LuAlSi$_{2}$O$_{7}$ (C2) | r2SCAN meta-GGA | average distance from Lu to its 6 nearest neighbors 2.253 Å | average distance from Al to its 6 nearest neighbors 1.935 Å
potassium yttrium lutetium telluride K$_{3}$Y$_{2}$LuTe$_{6}$ (C2/m) | r2SCAN meta-GGA | average distance from Lu to its 6 nearest neighbors 3.060 Å | average distance from Y to its 6 nearest neighbors 3.105 Å